At the r2SCAN+rVV10 level, one NH3 molecule in a-SiCN:H with 39 at.% H (modeled as Si36N22C28H54) (at one cell's bottleneck, in a ring of 12 Si, 5 C and 7 N atoms, centred 1.38 Å from the nearest atom of the undisturbed glass, closest contact H to H 1.83 Å) (remark: not checked against measurements; the glass is a bond-switching model; a lower path may be missing) shows a permeation activation energy E_P (maximum along the most favorable pathway through the glass, measured from the free gas) of 1.17 eV, an overall diffusion barrier along the optimal minimum-energy path (MEP) through the glass, referenced to the lowest-energy site of 1.75 eV and a ZPE correction to the permeation barrier of 0.13 eV. According to rev-vdW-DF2, Al(CH3)3Cl adsorbed on the Rh(111) surface (remark: a pose with a barely broken bond is lower; some starts fell apart, so it may be short-lived) has a net Bader charge of the adsorbate of -0.17 e, a change in work function due to adsorption of one adsorbate per 1.01 nm² of -0.69 eV and a highest unscaled harmonic adsorbate frequency ω_max of 3017 1/cm. According to LAK on r2SCAN geometries, a Zn atom (bonded to 4 O; 2.06 Å from the defect) at an O vacancy (charge +2; the missing O was bonded to 1 Ga and 3 Zn; nearest metals Zn at 2.1 Å, Ga at 2.3 Å, Zn at 2.5 Å, Zn at 2.6 Å and Zn at 3.1 Å) in amorphous multicomponent oxide with In, Ga and Zn cations in a mole ratio of 1:3:6 (remark: such values missed their lab check; a learned potential made the glass; includes a lasting rearrangement of the glass) has a ⁶⁷Zn quadrupolar coupling constant C_Q of 30.2 MHz. At the HSEsol level, Sc on Si's site in α-quartz SiO2 (P3221) (in its lowest form at each charge) (remark: not checked against measurements) shows a (0/-) thermodynamic transition level above the valence band edge of 1.38 eV, a shift per unit pressure of the (0/-1) defect level measured from the valence band edge, E_T − E_V of 11 meV/GPa and a pressure coefficient of E_C − ε(0/-1) of 93 meV/GPa.